Task: estimate the r2SCAN+rVV10 result for the point defect O(Se) in cristobalite-like GeSe2 in #122.
Answer: distance from the O atom to its nearest neighbour, Ge (charge 0) 1.81 Å, displacement of the O atom from the lattice site (charge 0) 0.74 Å, distance from the O atom to its nearest neighbour, Ge (charge -2) 1.81 Å and displacement of the O atom from the lattice site (charge -2) 0.72 Å

Task: estimate the DD-RSH-CAM result for the point defect O(Ge) in α-Ge.
Answer: distance from the O atom to its nearest neighbour, Ge (charge 0) 1.86 Å, displacement of the O atom from the lattice site (charge 0) 0.67 Å, distance from the O atom to its nearest neighbour, Ge (charge -1) 1.82 Å, displacement of the O atom from the lattice site (charge -1) 1.01 Å, distance from the O atom to its nearest neighbour, Ge (charge -2) 1.80 Å and displacement of the O atom from the lattice site (charge -2) 1.35 Å